DFT results

Q: What does DFT (PBEsol) give for InGa$_2$AlSb$_3$As [Cm] (remark: doubtful: it includes the strain energy of another functional's geometry)?
A: The formation energy referenced to the Cm phases of InGa$_2$AlSb$_4$ and InGa$_2$AlAs$_4$ is 33.39 meV per atom.